First-principles data

* rhombohedral N2SrZr (space group R-3m): DFT-r2SCAN density 5.89 g/cm³, cohesive energy 5.83 eV/atom
* tetragonal KO6Os2 (space group I4_122): r²SCAN+rVV10 density 6.73 g/cm³, energy above competing phases 40 meV/atom, cohesive energy 5.24 eV/atom, states at Fermi level 0.24 per eV per atom
* monoclinic FeGaMnO4 (space group Cm): r²SCAN+U density 5.34 g/cm³, energy above competing phases 53 meV/atom, states at Fermi level 0.03 per eV per atom
* tetragonal Fe4HP2Zr (space group P-4n2): DFT-r2SCAN density 6.83 g/cm³, cohesive energy 4.68 eV/atom, states at Fermi level 0.453 per eV per atom